formula & space group & theory & formation energy from the elements [eV/atom] \\
\hline
LiScMg2 & Fm-3m & DFT-r2SCAN & 0.06 \\
MnFeBO4 & Pnma & DFT-r2SCAN & -2.08 \\
Sr$_{4}$As$_{2}$O & I4/mmm & DFT-r2SCAN & -1.85 \\
KNaSe & P4/nmm & r2SCAN+rVV10 & -1.31 \\